Within EAM (force field), TaAlCo2Cu2 (Imm2, no. 44) (remark: doubtful: the cell and its end members may not have kept one structure) is found to have an enthalpy of mixing ΔH_mix from the F-43m end members TaAlCo4 and TaAlCu4 of 8.875 meV atom⁻¹.